| Compound | Symmetry | Theory | Result |
|---|---|---|---|
| Ti2IrRhCo2Al2 | P-4m2, tetragonal | HSE06 | density of states within about 0.4 eV of the Fermi level 0.225 states/eV per atom; spin polarisation near the Fermi level 99.17 %; largest spin moment on one atom 1.601 μB |
| Zr2TaC2N | P3m1, trigonal | GGA-PBEsol | formation energy -1.13 eV per atom |